When NaMgScGe2Se6 [P312] is calculated with the study of doping limits (r²SCAN+rVV10, against HSE06's band edges), the p-type doping limit above the valence-band top is 1.04 eV, the n-type doping limit below the conduction-band bottom is 0.99 eV and the lower doping limit is 0.99 eV.

When Mg7Cu8CdP8 [No. 6] is calculated with the study of doping limits (r²SCAN, against HSE06's band edges), the p-type doping limit above the valence-band top is -0.78 eV and the n-type doping limit below the conduction-band bottom is 0.10 eV.